bare TiN(100) surface, B atom (in BCl2; bonded to 2 Cl, and to N and Ti of the surface) of the adsorbed product of the step BCl3 → BCl2* + Cl*, coverage 0.86 per nm² by RPBE ΔSCF on r2SCAN+rVV10 geometries (remark: its lab check passed, but had no case like this; the product may have lower forms) => core-level B 1s binding energy (from the Fermi level, calibrated to one measured line) 190.71 eV
clean Cu(111) surface, B atom (in B2H5; bonded to 4 H and B) of the adsorbed product of the step B2H6 → H* + B2H5* (B2H6 dissociates at its B-H bond), coverage 1.14 per nm² by r2SCAN ΔSCF on r2SCAN+rVV10 geometries (remark: its lab check passed, but had no case like this; the product may have lower forms) => core-level B 1s binding energy (from the Fermi level, calibrated to one measured line) 188.83 eV
aminated monoclinic HfO2(001), with 3.8 bridging NH2 and 3.8 bridging OH per nm², B atom (bonded to 3 F, and to O of the surface) of intact adsorbed BF3, coverage 0.95 per nm² by HSE06 ΔSCF on r2SCAN+rVV10 geometries (remark: its lab check passed, but had no case like this; the surface is metastable, as it has a lower form) => core-level B 1s binding energy (from the vacuum level of the adsorbate-free surface, calibrated to one measured line) 198.40 eV